Calculated properties

Compound, Symmetry, System, Functional, Result
Sc4Hf5Ge8Se24, Cm, -, r²SCAN+D4, E_exf per unit area 32.4 meV Å⁻²; E_exf (no vdW term) 20.5 meV Å⁻²
monoclinic CCPS, "P2_1/c, #14", -, r²SCAN+rVV10, E_exf per unit area 18.4 meV Å⁻²; E_exf (no vdW term) 4 meV Å⁻²
monoclinic Nb2PtTe6, "C2/m, #12", -, r²SCAN+D4, E_exf per unit area 18.9 meV Å⁻²
rhombohedral sodium hexahydroxostannate(IV), "R-3, #148", -, r²SCAN+rVV10, E_exf per unit area 30.5 meV Å⁻²
monoclinic BiInSe2, "P2_1/m, #11", orbitals: Bi In Se, r²SCAN+rVV10, E_exf per unit area 35.4 meV Å⁻²; proportion of bismuth s states at the top of the valence band of a free-standing single layer 3 %; monolayer VBM Bi(p) fraction 3 %; proportion of indium s states at the top of the valence band of a free-standing single layer 32 %; monolayer VBM In(p) fraction 7 %; proportion of selenium s states at the top of the valence band of a free-standing single layer 1 %
triclinic Fe2O11Si4, "P-1, #2", -, r²SCAN+U+rVV10, E_exf per unit area 14.0 meV Å⁻²
trigonal Br2C9Mg10N18, "P-3m1, #164", -, r²SCAN+rVV10, E_exf per unit area 17.3 meV Å⁻²
monoclinic Bi2O4Pb, "P2, #3", -, optB86b-vdW, E_exf per unit area 21.2 meV Å⁻²
bayerite alumina trihydrate, -, -, r²SCAN+D4, E_exf per unit area 44.6 meV Å⁻²
rhombohedral Cl6Li2V, "R-3, #148", orbitals: Cl Li V, r²SCAN+rVV10, E_exf per unit area 12.7 meV Å⁻²; proportion of chlorine s states at the top of the valence band of a free-standing single layer 0.00 %; monolayer VBM Cl(p) fraction 35 %; proportion of lithium s states at the top of the valence band of a free-standing single layer 0.00 %; proportion of vanadium s states at the top of the valence band of a free-standing single layer 0.00 %; proportion of vanadium d states at the valence-band edge of an isolated monolayer 64 %
monoclinic Cu3HgISe48Ti24, "Pm, #6", -, r²SCAN+rVV10, E_exf per unit area 6.5 meV Å⁻²
trigonal PoTe2, "P-3m1, #164", -, r²SCAN+D4, E_exf per unit area 17.3 meV Å⁻²; E_exf (no vdW term) 6.6 meV Å⁻²
rhombohedral Pd2SbTe6, "R-3, #148", -, r²SCAN+rVV10, E_exf per unit area 33.6 meV Å⁻²; E_exf (no vdW term) 15.3 meV Å⁻²
triclinic F4Nb4O12PbSn3, "P-1, #2", -, r²SCAN+rVV10, E_exf per unit area 34.9 meV Å⁻²; E_exf (no vdW term) 18.3 meV Å⁻²
orthorhombic PdTe4, "Pmna, #53", -, r²SCAN+rVV10, E_exf per unit area 28.0 meV Å⁻²; E_exf (no vdW term) 10.0 meV Å⁻²
orthorhombic ClNbS, "Pmmn, #59", -, vdW-DF3-opt2, E_exf per unit area 22.2 meV Å⁻²